Computed values

PBEsol on HSE06 geometries gives a Sn–vacancy defect pair (Sn_Zn–v_Zn) in wurtzite zinc oxide (charge +2, spin 1, about Cs symmetry, nucleus: Zn with 4 O at 1.94 to 2.02 Å, 2.02 Å from the atom with the most spin, mean of 2 alike) a quadrupole coupling constant of ⁶⁷Zn of 9.01 MHz and a site spin magnetisation (Voronoi-cell integration) of 0.019 electrons.